* pristine Cu(111), ordered monolayer of the phosphonic acid C8H19O3P (R-PO(OH)2 → RPO3* + H2, R = octyl), 1-molecule cell, 3.64 molecules/nm²: rev-vdW-DF2 number of gauche dihedrals in the tail chains 0 per cell, mean molecule–substrate bond count 5 per molecule, average O–Cu bond length (molecule–surface) 2.09 Å
* bare m-HfO<sub>2</sub>(-111) surface, ordered monolayer of the carboxylic acid C13H26O2 (R-COOH → RCOO* + H*, R = dodecyl, H* on a surface anion), 1-molecule cell, 2.29 molecules/nm²: rev-vdW-DF2 number of gauche dihedrals in the tail chains 0 per cell, mean molecule–substrate bond count 2 per molecule, average O–Hf bond length (molecule–surface) 2.20 Å
* pristine Mo(110), ordered monolayer of the phosphonic acid C6H6F9O3P (R-PO(OH)2 → RPO3H* + ½ H2, R = 1H,1H,2H,2H-perfluorohexyl), 1-molecule cell, 2.38 molecules/nm²: rev-vdW-DF2 number of gauche dihedrals in the tail chains 0 per cell, mean molecule–substrate bond count 3 per molecule, average O–Mo bond length (molecule–surface) 2.21 Å
* bare monoclinic WO3(001), ordered monolayer of the alcohol C18H38O (R-OH → RO* + H*, R = octadecyl, H* on a surface anion), 3.69 molecules per nm², 2 per cell: rev-vdW-DF2 (remark: protons moved, so the layer isn't quite the equation's product) number of gauche dihedrals in the tail chains 0 per cell, mean molecule–substrate bond count 1 per molecule, average O–W bond length (molecule–surface) 2.28 Å
* adsorbate-free α-Al<sub>2</sub>O<sub>3</sub>(0001), ordered monolayer of the alcohol C10H5F17O (R-OH → RO* + H*, R = 1H,1H,2H,2H-perfluorodecyl, H* on a surface anion), 1-molecule cell, 2.56 molecules/nm²: rev-vdW-DF2 number of gauche dihedrals in the tail chains 1 per cell, mean molecule–substrate bond count 2 per molecule, d(O_mol–Al_surf) 1.75 Å, d(F_mol–Al_surf) 2.00 Å
* bare W(110), ordered monolayer of the alkyne C6H10 (R-C≡CH → RCC* + ½ H2, R = butyl), 4.04 molecules per nm², 2 per cell: rev-vdW-DF2 number of gauche dihedrals in the tail chains 0 per cell, mean molecule–substrate bond count 6 per molecule, average C–W bond length (molecule–surface) 2.22 Å
* bare Cu2O(111), ordered monolayer of the alcohol C8H18O (R-OH → RO* + H*, R = octyl, H* on a surface anion), 4.84 molecules per nm², 3 per cell: rev-vdW-DF2 (remark: a non-stoichiometric surface may be more stable; not every molecule is bonded to the surface; protons moved, so the layer isn't quite the equation's product; includes a rearrangement of the surface) number of gauche dihedrals in the tail chains 0 per cell, mean molecule–substrate bond count 0.67 per molecule, average O–Cu bond length (molecule–surface) 1.94 Å
* pristine Ru(0001), ordered monolayer of the carboxylic acid C5H10O2 (R-COOH → RCOO* + ½ H2, R = butyl), 1-molecule cell, 5.29 molecules/nm²: rev-vdW-DF2 number of gauche dihedrals in the tail chains 0 per cell, mean molecule–substrate bond count 2 per molecule, average O–Ru bond length (molecule–surface) 2.10 Å